DFT results

The reaction Si-O + HF → Si-F + H-O of one molecule with one Si-O bond in a-SiO<sub>2</sub> (normal density, bond-switching model) (for the bond with the lowest-energy transition state found) was studied in PBE0-D3(BJ) on r²SCAN+rVV10 geometries (remark: barely checked against measurements; the glass is a bond-switching model; probably about 0.2 eV too low, to judge by coupled cluster on molecules; the attacked bond doesn't fully break), where its ΔE‡ relative to the molecule's lowest minimum beside the bond equals 0.65 eV.